Calculated properties

crystal	space group	case	functional	remark	result
RhNiAl2	P4/mmm	[001] axis strained uniaxially by -1.2%	DFT-PBEsol	-	density of states within about 0.2 eV of the Fermi level 0.436 states/eV per atom; mean Fermi velocity 4.410 10⁵ m/s; energy relative to the unstrained cell 0.884 meV/atom; uniaxial stress, positive in tension -1.245 GPa
CuPt-ordered In0.5Al0.5P	R3m	-	PET-MAD-S 1.6 (machine-learned potential)	-	volume 23.0 Å³/atom
Cs4Rb2Mn2O7	P2_1/c	-	PBE+U	-	volume 23.8 Å³/atom
CoPt2RuSi4	Pm	-	DFT-r2SCAN	-	volume 13.8 Å³/atom
BaSrZr2O6	I-42m	-	SevenNet-0 (machine-learned potential)	-	energy of formation -3.26 eV/atom
Sr2AlBiO6	P4/mmm	-	LAK	doubtful	density of states within about 0.2 eV of the Fermi level 0.032 states/eV per atom
Fe2GaB2	P6_3/mmc	-	DFT-PBE	-	largest spin moment on one atom 1.230 μB
Cu4In3GaO8	P2/m	-	r2SCAN+D3(BJ)	-	mean electron mass 0.48 m_e